Q: What does r2SCAN give for Cl on Se's site next to Li on Zn's site in zinc-blende ZnSe (space group F-43m) (charge 0, atom: Se with 3 Zn at 2.41 to 2.42 Å and 1 Li at 2.48 Å, 2.5 Å from the defect)?
A: The net Bader charge on Se in the ground state is -0.90 e and the change in Se Bader charge relative to the perfect crystal is -0.10 e.

Q: What does r2SCAN give for cleavage along a (100) plane doped with Se at Mo sites in Mo (space group Im-3m) (2.52 Se per nm² or 1 per 4 primitive cells of the plane, neutral cell, cut between atomic planes 1.58 Å apart, with Se in the crystal before cleaving) (remark: r2SCAN probably overstates the clean faces' magnetism)?
A: The Se Bader charge is -0.82 e, the nearest Se–Mo separation is 2.742 angstrom and the elongation along the sheet normal is 0.01 angstrom.